Simulation summary

[HSE06 (partly with r²SCAN force constants) + T-matrix and Boltzmann transport] InP, substitutional B impurity at the P site (B(P)), q = -2, defect density 1×10²⁰ cm⁻³, without phonon-carrier scattering (remark: the same calculation in r2SCAN missed its lab check on dopants that give free carriers; the defect's scattering is probably a little low): mean phonon-defect scattering rate at 0.5 THz (force-constant perturbation only) = 0.0038 ns⁻¹, mean phonon-defect scattering rate at 1 THz (force-constant perturbation only) = 0.13 ns⁻¹, mean phonon-defect scattering rate at 1.5 THz (force-constant perturbation only) = 4.8 ns⁻¹, mean phonon-defect scattering rate at 2 THz (force-constant perturbation only) = 36 ns⁻¹, mean phonon-defect scattering rate at 3 THz (force-constant perturbation only) = 40 ns⁻¹
[r²SCAN + T-matrix and Boltzmann transport] AlN, C at an interstitial site (C(i)), q = -2, defect density 1×10²⁰ cm⁻³, without phonon-carrier scattering (remark: this method missed its lab check on dopants that give free carriers; the defect's scattering is probably a little low): mean phonon-defect scattering rate at 2 THz (force-constant perturbation only) = 1.3 ns⁻¹, mean phonon-defect scattering rate at 3 THz (force-constant perturbation only) = 7.7 ns⁻¹, mean phonon-defect scattering rate at 4 THz (force-constant perturbation only) = 29 ns⁻¹, mean phonon-defect scattering rate at 6 THz (force-constant perturbation only) = 170 ns⁻¹, mean phonon-defect scattering rate at 8 THz (force-constant perturbation only) = 140 ns⁻¹, mean phonon-defect scattering rate at 12 THz (force-constant perturbation only) = 130 ns⁻¹
[r²SCAN + T-matrix and Boltzmann transport] ZnInGaO4 (R3m), La on In's site, ordered model, neutral, 1e20 defects/cm³ (remark: this method missed its lab check; the real, disordered material conducts heat much less well): mean phonon-defect scattering rate at 0.5 THz (force-constant perturbation only) = 0.0075 ns⁻¹, mean phonon-defect scattering rate at 1 THz (force-constant perturbation only) = 0.13 ns⁻¹, mean phonon-defect scattering rate at 1.5 THz (force-constant perturbation only) = 3.3 ns⁻¹, mean phonon-defect scattering rate at 2 THz (force-constant perturbation only) = 8.9 ns⁻¹, mean phonon-defect scattering rate at 3 THz (force-constant perturbation only) = 23 ns⁻¹, mean phonon-defect scattering rate at 4 THz (force-constant perturbation only) = 38 ns⁻¹
[PBEsol (partly with r²SCAN force constants) + T-matrix and Boltzmann transport] monoclinic HfO2, substitutional Zr impurity at the Hf site (Zr(Hf)), uncharged defects, concentration 1×10^20 cm^-3 (remark: the same calculation in r2SCAN missed its lab check; the host's anharmonic force constants fit less well than usual): mean phonon-defect scattering rate at 1.5 THz (force-constant perturbation only) = 0.017 ns⁻¹, mean phonon-defect scattering rate at 2 THz (force-constant perturbation only) = 0.050 ns⁻¹, mean phonon-defect scattering rate at 3 THz (force-constant perturbation only) = 0.28 ns⁻¹, mean phonon-defect scattering rate at 4 THz (force-constant perturbation only) = 0.66 ns⁻¹, mean phonon-defect scattering rate at 6 THz (force-constant perturbation only) = 0.72 ns⁻¹, mean phonon-defect scattering rate at 8 THz (force-constant perturbation only) = 3.5 ns⁻¹